DFT results

According to DD-PBE0 on HSE06 geometries, the Mn_Ga–B_Ga pair in wurtzite gallium nitride (charge -1, spin 5/2, about C1 symmetry, nucleus: Ga with 4 N at 1.90 to 1.97 Å, 3.2 Å from the atom with the most spin) (remark: the isotropic part lacks core polarization) has an isotropic ⁶⁹Ga hyperfine coupling a of 8.61 MHz and an axial ⁶⁹Ga hyperfine coupling b (A∥ = a + 2b) of 0.55 MHz.